r2SCAN run on Al3Pt4Sc in R-3m finished: theoretical band gap = 0.00 eV
MACE-MPA-0 (machine-learned potential) run on Al8HfMn4Sc in P4/mmm finished: bulk modulus = 98 GPa
HSEsol+SOC run on Bi2O8SbV in I-4 finished: mean electron effective mass = 0.91 m_e
BLYP run on HfPdSb in Pnma, (010) facet, 8.7 Å film finished: density of states within about 0.2 eV of the Fermi level = 0.618 states/eV per atom
optB88-vdW run on Pd3Ta in Pmmn, (001) facet, 14.5 Å film finished: density of states within about 0.2 eV of the Fermi level = 0.548 states/eV per atom
LDA run on MgRh2Zn2 in P4/mbm, (100) facet, 3.4 Å film finished: work function = 4.58 eV
HSE03 run on Al3As2InP2 in Cm finished: theoretical band gap = 1.99 eV
PBEsol run on C2Nb2V in C2/m, (001) facet, 11.0 Å film finished: work function = 3.29 eV
HSEsol run on ScGeTaO6 in P42nm, (100) surface, 9.3 Å film finished: theoretical band gap = 4.26 eV
r2SCAN run on BeSb2Sn in I-42d, (110) facet, 19.2 Å film (remark: doubtful: the gap is so narrow that the bands may be crossed or inverted) finished: theoretical smallest direct gap = 0.435 eV
HSE06 run on B2Co3O6 in Pnnm, iron substituting for cobalt (site 1 of 2), 1 in 12 (remark: not the ground state) finished: theoretical widest gap near the Fermi level = 3.158 eV, theoretical gap between filled and empty levels = 3.158 eV, net spin moment of the cell = 37 μB, largest spin moment on one atom = 3.587 μB
HSE06 run on CoFeGaHf in F-43m, iridium substituting for cobalt, 1 in 8 finished: density of states within about 0.4 eV of the Fermi level = 0.019 states/eV per atom
r²SCAN+SOC run on Mg5PtRh4 in P4/mmm finished: density of states within about 0.2 eV of the Fermi level = 0.455 states/eV per atom
HSE06 run on AlBa3O5 in I4/mcm, lead substituting for aluminum, 1 in 8 finished: substitution energy = 4.75 eV
LDA run on KRhSe2 in P-3m1, (11-20) facet, 9.6 Å film finished: ionization energy = 3.83 eV
HSE06 run on BPt2 in P6_3/mmc, indium substituting for platinum, 1 in 16 finished: density of states within about 0.4 eV of the Fermi level = 0.315 states/eV per atom